harmonic transition-state theory on rev-vdW-DF2 gives Al(C2H5)I2_ads → Al(C2H5)I_ads + I_ads on aluminum-terminated Al3Ti(110) (remark: this method missed its lab check on barriers) a lg(k_fwd/s⁻¹) at 200 °C of 11.8, a lg(k_fwd/s⁻¹) at 300 °C of 11.9, a lg(k_fwd/s⁻¹) at 400 °C of 12.0, a log₁₀(k_−1/s⁻¹), reverse step, per site with θ = 1 for each reacting adsorbate, T = 300 °C of 11.9 and a log10 of the reaction probability per incident gas molecule at 300 °C of 0.0. harmonic transition-state theory on RPBE//rev-vdW-DF2 gives the reaction SiH2I2* → SiHI2* + H* on Si-terminated PtSi(011) (axes b < a < c) (remark: the barrier may be too low, as DFT didn't follow the whole path; the reactant is unbound in this method, so this means little) a lg(k_fwd/s⁻¹) at 200 °C of 8.4, a lg(k_fwd/s⁻¹) at 300 °C of 9.1 and a lg(k_fwd/s⁻¹) at 400 °C of 9.6. harmonic transition-state theory on optB88-vdW//rev-vdW-DF2 predicts that AlBr2_ads → AlBr_ads + Br_ads on aluminum-terminated Al3Ta(110) (remark: the same calculation in rev-vdW-DF2 missed its lab check on barriers) has a lg(k_fwd/s⁻¹) at 200 °C of 6.3, a lg(k_fwd/s⁻¹) at 300 °C of 7.4 and a lg(k_fwd/s⁻¹) at 400 °C of 8.1. harmonic transition-state theory on RPBE//rev-vdW-DF2 predicts that the reaction cyclo[CH(SiCl3)CHCHCHCH]* → cyclo[CH(SiCl2)CHCHCHCH]* + Cl* on Si-terminated C49-TiSi2(021) (axes a < c < b) (remark: DFT didn't follow the whole path; the reactant is unbound in this method, so this means little) has a lg(k_fwd/s⁻¹) at 200 °C of -2.5, a lg(k_fwd/s⁻¹) at 300 °C of -0.1 and a lg(k_fwd/s⁻¹) at 400 °C of 1.5. harmonic transition-state theory on rev-vdW-DF2 predicts that the reaction cyclo[C(C(CH2)(CH3))CHCHC(CH3)CHCH]* + O* → cyclo[C(C(CH2)2)CHCHC(CH3)CHCH]* + OH* on Ru(10-15) (remark: this method missed its lab check on barriers) has a log10 of the forward rate constant in s⁻¹ at 200 °C, per site at unit coverages of -1.4, a log10 of the forward rate constant in s⁻¹ at 300 °C, per site at unit coverages of 1.1, a log10 of the forward rate constant in s⁻¹ at 400 °C, per site at unit coverages of 2.9 and a log₁₀(k_−1/s⁻¹), reverse step, per site with θ = 1 for each reacting adsorbate, T = 300 °C of 0.5. harmonic transition-state theory on rev-vdW-DF2 predicts that the reaction (Cp)* → cyclo[CCHCHCHCH]* + H* on N-terminated ε-TaN(10-11) (remark: this method missed its lab check on barriers) has a lg(k_fwd/s⁻¹) at 200 °C of 6.0, a lg(k_fwd/s⁻¹) at 300 °C of 7.3, a lg(k_fwd/s⁻¹) at 400 °C of 8.2 and a log₁₀(k_−1/s⁻¹), reverse step, per site with θ = 1 for each reacting adsorbate, T = 300 °C of 0.5. harmonic transition-state theory on RPBE//rev-vdW-DF2 predicts that the surface reaction CH3CH* → CH2CH* + H* on the Ni-terminated δ-Ni2Si(100) surface (axes b < a < c) has a lg(k_fwd/s⁻¹) at 200 °C of 9.2, a lg(k_fwd/s⁻¹) at 300 °C of 9.8, a lg(k_fwd/s⁻¹) at 400 °C of 10.2 and a log₁₀(k_−1/s⁻¹), reverse step, per site with θ = 1 for each reacting adsorbate, T = 300 °C of 9.4. harmonic transition-state theory on rev-vdW-DF2 gives CCHCHCHC* → CHCHC* + CHC* on Al-terminated γ-TiAl(110) (remark: this method missed its lab check on barriers; a much lower path may exist) a lg(k_fwd/s⁻¹) at 200 °C of -2.6, a lg(k_fwd/s⁻¹) at 300 °C of 0.0, a lg(k_fwd/s⁻¹) at 400 °C of 1.8 and a log₁₀(k_−1/s⁻¹), reverse step, per site with θ = 1 for each reacting adsorbate, T = 300 °C of 3.7. harmonic transition-state theory on RPBE//rev-vdW-DF2 predicts that the reaction Ti(NH2)Cl3* → TiCl3* + NH2* on N/Ti-terminated TiN(100) has a lg(k_fwd/s⁻¹) at 200 °C of -3.5, a lg(k_fwd/s⁻¹) at 300 °C of -0.5, a lg(k_fwd/s⁻¹) at 400 °C of 1.7 and a log₁₀(k_−1/s⁻¹), reverse step, per site with θ = 1 for each reacting adsorbate, T = 300 °C of 9.7. harmonic transition-state theory on optB88-vdW//rev-vdW-DF2 gives the reaction NH3* → NH2* + H* on Mo(110) precovered with 1.7 (Cp) per nm² (1.75 nm² cell) (remark: the same calculation in rev-vdW-DF2 missed its lab check on clean surfaces' barriers) a lg(k_fwd/s⁻¹) at 200 °C of 5.3, a lg(k_fwd/s⁻¹) at 300 °C of 6.5, a lg(k_fwd/s⁻¹) at 400 °C of 7.3 and a log₁₀(k_−1/s⁻¹), reverse step, per site with θ = 1 for each reacting adsorbate, T = 300 °C of -1.5. harmonic transition-state theory on RPBE//rev-vdW-DF2 gives the reaction SiHCH2CHCH2* → CH2CHCH2* + SiH* on Si-terminated IrSi(011) (axes b < a < c) a lg(k_fwd/s⁻¹) at 200 °C of 11.1, a lg(k_fwd/s⁻¹) at 300 °C of 11.7, a lg(k_fwd/s⁻¹) at 400 °C of 12.1 and a log₁₀(k_−1/s⁻¹), reverse step, per site with θ = 1 for each reacting adsorbate, T = 300 °C of 9.9. harmonic transition-state theory on optB88-vdW//rev-vdW-DF2 gives *CH3O → *HCHO + *H over Ni(111) (remark: the same calculation in rev-vdW-DF2 missed its lab check on barriers) a lg(k_fwd/s⁻¹) at 200 °C of 4.1, a lg(k_fwd/s⁻¹) at 300 °C of 5.7, a lg(k_fwd/s⁻¹) at 400 °C of 6.8 and a log₁₀(k_−1/s⁻¹), reverse step, per site with θ = 1 for each reacting adsorbate, T = 300 °C of 7.6.